tetragonal Pr5Si3 in I4/mcm, tetragonal was studied in r2SCAN (remark: metallic, and in good metals electrons carry most of the heat), where its bulk over shear modulus equals 1.83, its longitudinal sound speed equals 4.12 km/s, its transverse sound speed equals 2.32 km/s, its mean sound speed equals 2.58 km/s, its Debye temperature equals 255 K and its minimum lattice thermal conductivity equals 0.54 W/(m K).
rhombohedral Sc3Pt4In in R-3m, rhombohedral was studied in r2SCAN, where its states at Fermi level with spin-orbit coupling equals 0.49 per eV per atom.